DFT results

We ran PBEsol on a neutral Pb-on-Ba antisite in Ba$_{2}$PbRuO$_{6}$ (No. 87) (30-site supercell, all Δμ = 0 relative to the elemental phases) (remark: doubtful) and found that its energy of formation is 4.00 eV.
When the FeAs$_{4}$ (001) surface (No. 12) (13.9 Å thick) is calculated with PBEsol, the specific surface energy is 1.27 J m⁻².
When V$_{2}$Pt$_{3}$S$_{3}$Se$_{7}$ (No. 8) is calculated with r2SCAN+D3(BJ)-ATM, the magnetic moment per atom is 0.13 μB per atom.
We ran r2SCAN+SOC on the (101) surface of NbMoN (P4/nmm) (11.4 Å film) and found that its work function φ is 4.35 eV.
We ran r2SCAN on a neutral vacant Ag site (next to 4 Ag, 4 Au and 4 Mg) in Mg$_{2}$Au$_{3}$Ag$_{4}$ (No. 12) (cell size N$_{atoms}$ = 36) and found that its mean density of states in a window of roughly ±0.4 eV centred on E$_{F}$ is 0.274 states/eV per atom.
We ran r2SCAN on the CrZrCN (11-20) surface (No. 160) (7.9 Å thick) (remark: not the ground state) and found that its mean density of states in a window of roughly ±0.2 eV centred on E$_{F}$ is 0.340 states/eV per atom, its spin polarization near the Fermi level is 7.53 % and its max. atomic spin moment m$_{s}$ is 2.062 μB.
When Bi substituting for Sb (4-fold site) in LaCu2Sb2 (Cmme) (1 in 12) is calculated with PET-OMat-S (machine-learned potential), the substitution energy is 0.45 eV.
We ran HSE06 on the BaLaTe$_{2}$ (10-10) surface (No. 166) (6.7 Å thick) and found that its mean density of states in a window of roughly ±0.2 eV centred on E$_{F}$ is 0.551 states/eV per atom.
We ran HSE06 on Mg$_{3}$Au$_{4}$Zn (No. 123) and found that its calculated electronic band gap is 0.00 eV.
When the (110) surface of RaF2 (Fm-3m) (4.5 Å film) is calculated with HSEsol, the calculated lowest direct band-gap energy E$_{dir}$ is 7.104 eV.
When the Li$_{2}$MnTeO$_{6}$ (100) surface (No. 5) (7.1 Å thick) is calculated with PBEsol, the specific surface energy is 1.21 J m⁻².
When InGaCuO$_{4}$ (No. 8) is calculated with r2SCAN, the density is 6.380 g/cm³, the average nearest-neighbor distance is 1.965 Å and the mean nearest-neighbour (NN) distance of copper for a coordination number of 4 is 1.975 Å.
We ran PBEsol on TaNb$_{2}$Ge$_{2}$ (No. 127) and found that its R(589 nm) is 53.27 %, its real refractive index (589 nm) is 3.132, its real refractive index (193 nm) is 2.492 and its extinction coefficient at 193 nm is 2.688.
When Ta replacing Sr in SrLaCu$_{2}$As$_{2}$ (No. 164) (substituted fraction x = 1/4) is calculated with r2SCAN, the substitution energy is 4.98 eV.
We ran r2SCAN on Ga$_{2}$Al$_{6}$N$_{4}$Sb$_{3}$As (No. 8) and found that its mean density of states in a window of roughly ±0.4 eV centred on E$_{F}$ is 0.228 states/eV per atom.
When the Ca$_{4}$Se$_{3}$ (11-20) surface (No. 166) (10.3 Å thick) is calculated with SG4 (remark: doubtful), the mean density of states in a window of roughly ±0.2 eV centred on E$_{F}$ is 0.356 states/eV per atom.
When ZrIrPdAl (No. 216) is calculated with r2SCAN, the a-axis lattice constant is 6.377 Å.
When neutral H at an interstitial site in Ti$_{4}$NbMo$_{3}$C$_{4}$ (No. 160) (cell size N$_{atoms}$ = 24) is calculated with LDA, the mean density of states in a window of roughly ±0.4 eV centred on E$_{F}$ is 0.769 states/eV per atom.
When Ga replacing B in Fe$_{2}$Rh$_{6}$B (No. 225) (substituted fraction x = 1/4) is calculated with PET-OMat-S (machine-learned potential), the substitution energy is 4.28 eV.
When C replacing N (site 2 of 7) in Zr$_{2}$Ti$_{4}$VN$_{7}$ (No. 44) (14.3% C-doped) is calculated with r2SCAN, the a-axis lattice constant is 3.068 Å, the b-axis lattice constant is 4.368 Å, the length of lattice vector c is 21.48 Å, the average distance from the dopant site to its 6 nearest neighbors is 2.174 Å and the volume change per atom is 0.985 %.
When Au$_{7}$Ag$_{5}$ (No. 12) is calculated with r2SCAN+SOC (remark: doubtful), the mean density of states in a window of roughly ±0.4 eV centred on E$_{F}$ is 0.251 states/eV per atom.
We ran r2SCAN on a neutral Ge-on-C antisite (site 7 of 7) in Sn$_{2}$Si$_{6}$C$_{7}$Ge (No. 160) (cell size N$_{atoms}$ = 48) and found that its mean density of states in a window of roughly ±0.4 eV centred on E$_{F}$ is 0.091 states/eV per atom.
We ran LDA on SrCaGe$_{4}$O$_{10}$ (No. 1) and found that its m$_{e}$* is 0.34 mₑ.
We ran HSE06 on a neutral Y interstitial in Y5Au2Sb (I4/mcm) (32-atom cell, from the pure elements) (remark: doubtful: it includes the strain energy of another functional's geometry) and found that its energy of formation is 3.34 eV.
When Ba$_{2}$IrNiO$_{6}$ (No. 225) is calculated with r2SCAN, the max. atomic spin moment m$_{s}$ is 1.734 μB.
We ran GW (G0W0@PBEsol) on a freestanding sheet of Mo$_{2}$STe$_{3}$ (No. 12) (number of layers: 3) and found that its calculated electronic band gap is 0.96 eV.
We ran SG4 on Ni5AgAu2In16 (I222) and found that its mean density of states in a window of roughly ±0.4 eV centred on E$_{F}$ is 0.453 states/eV per atom.
When Te replacing S in LaYPS (No. 160) (substituted fraction x = 1/7) is calculated with LDA, the mean density of states in a window of roughly ±0.4 eV centred on E$_{F}$ is 0.373 states/eV per atom.
When V$_{4}$Co$_{5}$Pd (No. 8) is calculated with PBEsol, the magnetic moment per atom is 0.03 μB per atom.
When Ti$_{3}$C (No. 71) is calculated with HSE06, the calculated electronic band gap is 0.00 eV.
We ran PBEsol on the CaIr$_{2}$O$_{6}$ (11-20) surface (No. 162) (10.5 Å thick) (remark: doubtful) and found that its work function φ is 5.67 eV.
We ran r2SCAN on Ru replacing Ti in Rb$_{2}$TiF$_{5}$ (No. 123) (substituted fraction x = 1/4) and found that its a-axis lattice constant is 6.254 Å, its length of lattice vector c is 3.964 Å, its average distance from the dopant site to its 6 nearest neighbors is 2.069 Å and its volume change per atom is -0.203 %.